## bare Ru(0001) slab, surface Ru atom (bonded to 9 Ru, and to Si of the adsorbate; level with the adsorbate-free surface's top heavy atom) beside the adsorbed product of the step SiMe3(NMe2) → SiMe3* + NMe2*, coverage 0.99 per nm²
RPBE ΔSCF on r2SCAN+rVV10 geometries results
remark: its lab check passed, but had no case like this; the product may have lower forms
Ru 3d5/2 core-level binding energy relative to EF (calibrated against one experimental peak): 279.58 eV
ΔBE(Ru 3d5/2) vs. the substrate peak: -0.42 eV

## bare (110) face of RuAl, surface Ru atom (bonded to H, 6 Al and 4 Ru; 0.1 Å above the adsorbate-free surface's top heavy atom) beside intact adsorbed SiMe4, coverage 1.00 per nm²
r2SCAN ΔSCF on r2SCAN+rVV10 geometries results
remark: its lab check passed, but had no case like this; its calibration, in a metal, may not carry over
Ru 3d5/2 core-level binding energy relative to EF (calibrated against one experimental peak): 278.60 eV